Task: estimate the optB88-vdW result for rhombohedral ScHfP₂(10-10) surface (R-3m) (film thickness 4.2 Å).
Answer: density of states within about 0.2 eV of the Fermi level 0.512 states/eV per atom

Task: estimate the hybrid DFT (HSE06) result for cubic MgAg₂Zn (Fm-3m).
Answer: density of states within about 0.2 eV of the Fermi level 0.227 states/eV per atom and mean Fermi velocity 15.45 10⁵ m/s